Simulation summary

HfRu2P2 (I4/mmm) by PET-MAD-S 1.6 (machine-learned potential) => enthalpy of formation -0.89 eV/atom
ZnGaAsS (R3m) by PET-MAD-S 1.6 (machine-learned potential) => enthalpy of formation -0.68 eV/atom